Q: What does G0W0@ωB97X-D3(BJ)//ωB97X-D3(BJ) give for gaseous InF(OH)2 (name: fluorodihydroxoindium)?
A: The binding energy of occupied level 1, counted from the highest, with levels of like energy grouped is 11.9 eV.

Task: estimate the G0W0@ωB97X-D3(BJ)//ωB97X-D3(BJ) result for gaseous Sn(iPr)(NMe2)2 (name: bis(dimethylamido)(isopropyl)tin) (remark: not checked against measurements).
Answer: binding energy of occupied level 1, counted from the highest, with levels of like energy grouped 6.9 eV, binding energy of occupied level 2, counted from the highest, with levels of like energy grouped 7.6 eV, binding energy of occupied level 3, counted from the highest, with levels of like energy grouped 8.1 eV, binding energy of occupied level 4, counted from the highest, with levels of like energy grouped 8.3 eV, binding energy of occupied level 5, counted from the highest, with levels of like energy grouped 9.0 eV and binding energy of occupied level 6, counted from the highest, with levels of like energy grouped 9.4 eV

Task: estimate the G0W0@ωB97X-D3(BJ)//ωB97X-D3(BJ) result for gaseous Mn(MeCp)(CO)2 (name: dicarbonyl(methylcyclopentadienyl)manganese) (remark: not checked against measurements; a ground state's spin is unsure).
Answer: binding energy of occupied level 1, counted from the highest, with levels of like energy grouped 6.8 eV, binding energy of occupied level 2, counted from the highest, with levels of like energy grouped 7.2 eV, binding energy of occupied level 3, counted from the highest, with levels of like energy grouped 7.4 eV, binding energy of occupied level 4, counted from the highest, with levels of like energy grouped 7.9 eV, binding energy of occupied level 5, counted from the highest, with levels of like energy grouped 8.1 eV and binding energy of occupied level 6, counted from the highest, with levels of like energy grouped 8.5 eV

Q: What does G0W0@ωB97X-D3(BJ)//ωB97X-D3(BJ) give for gaseous SiMe3(NHMe) (name: trimethyl(methylamino)silane)?
A: The binding energy of occupied level 1, counted from the highest, with levels of like energy grouped is 8.8 eV, the binding energy of occupied level 2, counted from the highest, with levels of like energy grouped is 10.9 eV, the binding energy of occupied level 3, counted from the highest, with levels of like energy grouped is 12.1 eV, the binding energy of occupied level 4, counted from the highest, with levels of like energy grouped is 13.6 eV, the binding energy of occupied level 5, counted from the highest, with levels of like energy grouped is 13.8 eV and the binding energy of occupied level 6, counted from the highest, with levels of like energy grouped is 14.3 eV.

Q: What does G0W0@ωB97X-D3(BJ)//ωB97X-D3(BJ) give for gaseous HfCl3(Me-amd) (name: trichloro(N,N'-dimethylacetamidinato)hafnium) (remark: not checked against measurements)?
A: The binding energy of occupied level 1, counted from the highest, with levels of like energy grouped is 9.0 eV, the binding energy of occupied level 2, counted from the highest, with levels of like energy grouped is 10.9 eV, the binding energy of occupied level 3, counted from the highest, with levels of like energy grouped is 11.1 eV, the binding energy of occupied level 4, counted from the highest, with levels of like energy grouped is 11.4 eV, the binding energy of occupied level 5, counted from the highest, with levels of like energy grouped is 11.8 eV and the binding energy of occupied level 6, counted from the highest, with levels of like energy grouped is 12.0 eV.

Task: estimate the G0W0@ωB97X-D3(BJ)//ωB97X-D3(BJ) result for gaseous SiCpF3 (name: (cyclopentadienyl)trifluorosilane).
Answer: binding energy of occupied level 1, counted from the highest, with levels of like energy grouped 9.1 eV, binding energy of occupied level 2, counted from the highest, with levels of like energy grouped 10.9 eV, binding energy of occupied level 3, counted from the highest, with levels of like energy grouped 13.1 eV, binding energy of occupied level 4, counted from the highest, with levels of like energy grouped 13.5 eV, binding energy of occupied level 5, counted from the highest, with levels of like energy grouped 14.4 eV and binding energy of occupied level 6, counted from the highest, with levels of like energy grouped 14.9 eV

Task: estimate the G0W0@ωB97X-D3(BJ)//ωB97X-D3(BJ) result for gaseous Si2F6 (name: hexafluorodisilane).
Answer: binding energy of occupied level 1, counted from the highest, with levels of like energy grouped 13.3 eV, binding energy of occupied level 2, counted from the highest, with levels of like energy grouped 16.2 eV, binding energy of occupied level 3, counted from the highest, with levels of like energy grouped 16.7 eV, binding energy of occupied level 4, counted from the highest, with levels of like energy grouped 17.5 eV, binding energy of occupied level 5, counted from the highest, with levels of like energy grouped 18.7 eV and binding energy of occupied level 6, counted from the highest, with levels of like energy grouped 18.9 eV

Task: estimate the G0W0@ωB97X-D3(BJ)//ωB97X-D3(BJ) result for gaseous IrHF (name: fluorohydridoiridium) (remark: not checked against measurements; a ground state's spin is unsure).
Answer: binding energy of occupied level 1, counted from the highest, with levels of like energy grouped 9.4 eV, binding energy of occupied level 2, counted from the highest, with levels of like energy grouped 9.8 eV, binding energy of occupied level 3, counted from the highest, with levels of like energy grouped 9.8 eV, binding energy of occupied level 4, counted from the highest, with levels of like energy grouped 10.4 eV, binding energy of occupied level 5, counted from the highest, with levels of like energy grouped 10.6 eV and binding energy of occupied level 6, counted from the highest, with levels of like energy grouped 13.4 eV

Q: What does G0W0@ωB97X-D3(BJ)//ωB97X-D3(BJ) give for gaseous Mo(EtCp)2 (name: bis(ethylcyclopentadienyl)molybdenum) (remark: not checked against measurements)?
A: The binding energy of occupied level 1, counted from the highest, with levels of like energy grouped is 5.6 eV, the binding energy of occupied level 2, counted from the highest, with levels of like energy grouped is 6.4 eV, the binding energy of occupied level 3, counted from the highest, with levels of like energy grouped is 6.6 eV, the binding energy of occupied level 4, counted from the highest, with levels of like energy grouped is 6.8 eV, the binding energy of occupied level 5, counted from the highest, with levels of like energy grouped is 8.2 eV and the binding energy of occupied level 6, counted from the highest, with levels of like energy grouped is 8.4 eV.

Q: What does G0W0@ωB97X-D3(BJ)//ωB97X-D3(BJ) give for gaseous GaMe(nBu) (name: butyl(methyl)gallium) (remark: not checked against measurements)?
A: The binding energy of occupied level 1, counted from the highest, with levels of like energy grouped is 6.8 eV, the binding energy of occupied level 2, counted from the highest, with levels of like energy grouped is 9.1 eV, the binding energy of occupied level 3, counted from the highest, with levels of like energy grouped is 9.6 eV, the binding energy of occupied level 4, counted from the highest, with levels of like energy grouped is 11.9 eV, the binding energy of occupied level 5, counted from the highest, with levels of like energy grouped is 12.2 eV and the binding energy of occupied level 6, counted from the highest, with levels of like energy grouped is 12.9 eV.

Q: What does G0W0@ωB97X-D3(BJ)//ωB97X-D3(BJ) give for gaseous CoCp(CO)(thf) (name: carbonyl(cyclopentadienyl)(tetrahydrofuran)cobalt) (remark: not checked against measurements; a ground state's spin is unsure)?
A: The binding energy of occupied level 1, counted from the highest, with levels of like energy grouped is 6.4 eV, the binding energy of occupied level 2, counted from the highest, with levels of like energy grouped is 6.7 eV, the binding energy of occupied level 3, counted from the highest, with levels of like energy grouped is 6.8 eV, the binding energy of occupied level 4, counted from the highest, with levels of like energy grouped is 7.2 eV, the binding energy of occupied level 5, counted from the highest, with levels of like energy grouped is 7.7 eV and the binding energy of occupied level 6, counted from the highest, with levels of like energy grouped is 7.7 eV.

Q: What does G0W0@ωB97X-D3(BJ)//ωB97X-D3(BJ) give for gaseous CoOI2 (name: diiodooxocobalt) (remark: not checked against measurements; a ground state's spin is unsure)?
A: The binding energy of occupied level 1, counted from the highest, with levels of like energy grouped is 9.2 eV, the binding energy of occupied level 2, counted from the highest, with levels of like energy grouped is 9.7 eV, the binding energy of occupied level 3, counted from the highest, with levels of like energy grouped is 10.1 eV, the binding energy of occupied level 4, counted from the highest, with levels of like energy grouped is 10.1 eV, the binding energy of occupied level 5, counted from the highest, with levels of like energy grouped is 10.5 eV and the binding energy of occupied level 6, counted from the highest, with levels of like energy grouped is 10.6 eV.

Q: What does G0W0@ωB97X-D3(BJ)//ωB97X-D3(BJ) give for gaseous GeF4(NH3) (name: amminetetrafluorogermanium)?
A: The binding energy of occupied level 1, counted from the highest, with levels of like energy grouped is 13.7 eV, the binding energy of occupied level 2, counted from the highest, with levels of like energy grouped is 14.2 eV, the binding energy of occupied level 3, counted from the highest, with levels of like energy grouped is 14.9 eV, the binding energy of occupied level 4, counted from the highest, with levels of like energy grouped is 15.4 eV, the binding energy of occupied level 5, counted from the highest, with levels of like energy grouped is 17.1 eV and the binding energy of occupied level 6, counted from the highest, with levels of like energy grouped is 17.2 eV.

Task: estimate the G0W0@ωB97X-D3(BJ)//ωB97X-D3(BJ) result for gaseous COF2 (name: carbonyl fluoride).
Answer: binding energy of occupied level 1, counted from the highest, with levels of like energy grouped 13.7 eV, binding energy of occupied level 2, counted from the highest, with levels of like energy grouped 14.9 eV, binding energy of occupied level 3, counted from the highest, with levels of like energy grouped 16.9 eV, binding energy of occupied level 4, counted from the highest, with levels of like energy grouped 17.2 eV, binding energy of occupied level 5, counted from the highest, with levels of like energy grouped 17.4 eV and binding energy of occupied level 6, counted from the highest, with levels of like energy grouped 19.3 eV

Q: What does G0W0@ωB97X-D3(BJ)//ωB97X-D3(BJ) give for gaseous Ge(vinyl) (name: vinylgermanium) (remark: not checked against measurements)?
A: The binding energy of occupied level 1, counted from the highest, with levels of like energy grouped is 7.0 eV, the binding energy of occupied level 2, counted from the highest, with levels of like energy grouped is 9.5 eV, the binding energy of occupied level 3, counted from the highest, with levels of like energy grouped is 9.8 eV, the binding energy of occupied level 4, counted from the highest, with levels of like energy grouped is 10.6 eV, the binding energy of occupied level 5, counted from the highest, with levels of like energy grouped is 13.7 eV and the binding energy of occupied level 6, counted from the highest, with levels of like energy grouped is 14.8 eV.

Q: What does G0W0@ωB97X-D3(BJ)//ωB97X-D3(BJ) give for gaseous ZnMe(nBu) (name: butyl(methyl)zinc)?
A: The binding energy of occupied level 1, counted from the highest, with levels of like energy grouped is 9.0 eV.